Calculated properties

crystal; system; method; remark; shortest nonbonded distance from adsorbate H to surface Ru [Å]; largest change in Hf-N bond length on adsorption [Å]
Hf(NEtMe)4 adsorbed on Ru(0001), with a full layer of H in fcc hollows; coverage 0.63 per nm², intact; r²SCAN+rVV10; at best metastable, as a reacted form is lower in r2SCAN+rVV10; 2.75; 0.040